Simulation summary

1. reaction Ru(dmbd)(CO)3* → Ru(dmbd)(CO)2* + CO* on Ru(0001) precovered with 3.8 CO per nm², 1.59 nm² cell, dmbd: 2,3-dimethylbutadiene: harmonic transition-state theory on RPBE//rev-vdW-DF2 (remark: may be too fast, as any rise to the separated fragments isn't counted) base-10 logarithm of the reaction probability per incident gas molecule at 300 °C, if not blocked by the layer -6.2